Compound  Space group  System  Method  Remark  Result
Pca2_1 Hf0.5Zr0.5O2 (110) slab in vacuum (10 cation layers)  -  spontaneous polarization along c, Hf/Zr/Hf/Zr plane sequence, bare slab  r²SCAN+rVV10  not checked against measurements  effective coordination number in cation layer 1 (counted from the surface, mean of both faces) 5.3; effective coordination number in cation layer 2 (counted from the surface, mean of both faces) 6.6; effective coordination number in cation layer 3 (counted from the surface, mean of both faces) 6.9; effective coordination number in cation layer 4 (counted from the surface, mean of both faces) 6.8; effective coordination number in cation layer 5 (counted from the surface, mean of both faces) 6.8
gas-phase reaction Mo(NtBu)2(StBu)2 + H2 → Mo(NtBu)2H(StBu) + tBuSH  -  -  PBE0-D3(BJ)  not checked against measurements  activation enthalpy at 298 K (one step, from separated reactants) 118.0 kJ/mol; activation entropy at 298 K and 1 bar (one step, from separated reactants) -116 J/(mol K)
one N atom replacing one O atom in a-InGaZnO4  -  site-averaged value  DD-PBE0  a learned potential made the glass; not checked against measurements, and a related check on crystals missed; a single hole may be bound too weakly  effective correlation energy U 0.20 eV
aqueous half-reaction [MoF3(OH)2(H2O)]⁻ + H⁺ + e⁻ ⇌ [MoF3(OH)(H2O)2]⁻  -  -  PBE0-D3(BJ)/SMD//B3LYP-D4 with 12 explicit outer waters  the method's mean absolute error on like measurements is 0.19 V  standard reduction potential vs SHE 0.20 V
Pt (111), bare  -  reaction Si(nPr)(OMe)3 → Si(nPr)(OMe)2* + OMe* (Si(nPr)(OMe)3 = trimethoxy(propyl)silane), slab cell with a surface area of 1.07 nm²  r²SCAN+rVV10  its electronic state is in doubt  Si-O distance at the transition state (a bond that the reaction breaks) 2.30 Å; lower bound on the transition state's imaginary frequency 90 cm-1
formation of Si(OH)2(CH3)(SiH3) and SiH4 from Si(OH)(CH3)(SiH3)2 and H2O in aqueous solution  -  1 M undissociated species in pure water, implicit solvent only  PBE0-D3(BJ)/SMD//B3LYP-D4  checked against only a few measurements  Gibbs energy of reaction at 25 °C -94.6 kJ/mol
NbOI2-type phase of monolayer NbOI2  -  subjected to -2% biaxial strain, after structural optimization of a polar input geometry  DFT (PBEsol)  not checked against measurements; it has no polar well  lattice constant along the metal-oxygen chain axis 3.783 Å; lattice constant along the halogen-bridged axis 7.317 Å; thickness between its outer atomic planes 4.59 Å; metal dimerization (long minus short metal-metal distance across the halogen bridges) 1.209 Å; 2D stress along the metal-oxygen chain axis (positive if tensile) -5.13 N/m; 2D stress along the halogen-bridged axis (positive if tensile) -1.49 N/m
aqueous-phase hydrolysis of the Sc-O linkage by H3O⁺ in the ScF2(H2O)-OSc(OH)2(H2O) cluster representing Sc2O3  -  extra explicit H2O: 3, etchant: 1 mol/L, reaction type: hydrolysis  r²SCAN-D4/SMD//B3LYP-D4  this method missed its lab check; includes the metal's uptake of water; the metal may hold too few waters; forms with a further bridge, which can be much lower, were left out  Gibbs energy of the reactant complex relative to the separated reactants (25 °C) -102.2 kJ/mol; Gibbs energy of the transition state relative to the separated reactants (Sc-O breaks, 25 °C) -55.0 kJ/mol; Gibbs energy of the product complex relative to the separated reactants (25 °C) -92.5 kJ/mol
O vacancy near the interface of HfO2/SiO2 on the (001) surface of Si  -  0.1 Å into the amorphous HfO2 from interface 2, the first interface of SiO2 with HfO2, at a site bonded to 2 Hf + 1 Si  DFT (r2SCAN)  one site in one model; one charge is only metastable; the defect moves or rebonds away from this site; includes a wider rearrangement of the stack; not converged with the cell's size; a lower structure may be missing; the same calculation in HSE06 missed its lab check  transition level above valence band of Si (+2/+1) 1.78 eV
the gas-phase reaction AlH2(NHtBu) → AlH + tBuNH2  -  -  ωB97M-V//PBE0-D3(BJ)  not checked against measurements  activation enthalpy at 298 K (one step) 286.2 kJ/mol; Gibbs energy of activation at 298 K and 1 bar (one step) 285 kJ/mol; Gibbs energy of activation at 500 K and 1 bar (one step) 284 kJ/mol; Gibbs energy of activation at 700 K and 1 bar (one step) 284 kJ/mol
C  Fd-3m  intrinsic-type stacking fault on the (111) plane, normal strain of +3% across the plane (positive = tensile), σ_⊥ held at the resulting value and its work included, one per 49 Å in a periodic cell  HSE06 on r²SCAN geometries  not checked against measurements; a shift away from the gap comes only from the repetition  theoretical band gap narrowing -0.021 eV; valence band edge relative to the perfect crystal's 0.015 eV; conduction band edge relative to the perfect crystal's 0.037 eV
Mg-substituted wurtzite ZnO (75% cation-site substitution)  -  σ = 0, monodomain, single SQS configuration, Mg36Zn12O48  DFT (PBEsol)  not checked against measurements  elastic constant C11 192 GPa; elastic constant C12 106 GPa; elastic constant C13 97 GPa; elastic constant C33 146 GPa; elastic constant C44 50 GPa